Computed values

With r²SCAN+rVV10, we obtain for TcCl3 (#12) (at T = 600 K) a median velocity of phonons carrying heat along the best-conducting direction of 2.5 km s⁻¹ and a median relaxation time of heat-carrying phonons along the highest-κ direction of 6.6 ps.